Calculations on a surface O atom (bonded to 3 Hf, and to Mo of the adsorbate; 1.2 Å below the adsorbate-free surface's top heavy atom) beside intact adsorbed Mo(NtBu)2(NMe2)2 on hydroxylated m-HfO2(-111) with terminal and bridging OH coverages of 2.3 and 2.3 nm⁻² (coverage 0.57 per nm²) with PBEsol ΔSCF on r²SCAN+rVV10 geometries (remark: its lab check passed, but had no case like this) yield an O 1s core-level binding energy (CLBE, from the surface's pre-adsorption vacuum level, aligned to one measured peak) of 534.85 eV and a XPS chemical shift of O 1s from the substrate component of -0.49 eV.

With HSE06 ΔSCF on r²SCAN+rVV10 geometries, we obtain for a surface O atom (bonded to Si, and to Sb of the adsorbate; 0.4 Å below the adsorbate-free surface's top heavy atom) beside the adsorbed product of the step O-Sb(OEt)2* + Se(SiMe3)2 → O-Sb(OEt)(Se(SiMe3))* + SiMe3(OEt) (earlier: Sb(OEt)3 binds at O-H and loses OEt as EtOH) on α-cristobalite SiO2(101) with 4.9 single silanols per nm² (coverage 0.61 per nm²) (remark: its lab check passed, but had no case like this; the product may have lower forms; less sure, as electrons probably drifted into a level that the hole pulls down) an O 1s core-level binding energy (CLBE, from the surface's pre-adsorption vacuum level, aligned to one measured peak) of 536.76 eV and a XPS chemical shift of O 1s from the substrate component of -1.20 eV.